Calculated properties

AlN (P63mc) with Sn on 1.39% of the Al sites (6.7×10²⁰ cm⁻³) (periodic array of neutral dopants, at the undoped r2SCAN lattice, no spin-orbit coupling) was studied in r²SCAN (remark: not checked against measurements), where its calculated centroid of the majority-spin Sn s-derived in-gap level, measured from the valence band maximum equals 3.69 eV, its calculated majority-spin Sn s gap-level bottom above the VBM equals 3.59 eV, its calculated top of the majority-spin Sn s level in the gap above the valence band edge equals 3.72 eV, its majority-spin in-gap Sn s level occupation equals 100 % and its percentage of the majority-spin Sn s in-gap level residing on the Sn atom equals 31 %.